Computed values

compound  space group  system  functional  distance between the Ga-P neighbours that the load stretches most (at 17.5% shear strain) [Å]  distance between the Ga-P neighbours that the load stretches most (at 21% shear strain) [Å]  distance between the Ga-P neighbours that the load stretches most (at 24.5% shear strain) [Å]  distance between the Ga-P neighbours that the load stretches most (at 28% shear strain) [Å]  distance between the Ga-P neighbours that the load stretches most (at 30.2% shear strain) [Å]  distance between the Ga-P neighbours that the load stretches most (at 31.5% shear strain) [Å]
GaP  F$\bar{4}$3m  in shear on (111) along [-1-12], other stresses relaxed  r²SCAN  2.402  2.425  2.457  2.496  2.526  2.545